{"formula": "Co8NiPt2", "sg": "Cm", "xc": "r2SCAN+rVV10", "remark": "doubtful: it includes the strain energy of another functional's geometry", "E_mix (ref. Co8Ni3 and Co8Pt3, both C2/m) [meV/atom]": 2.621}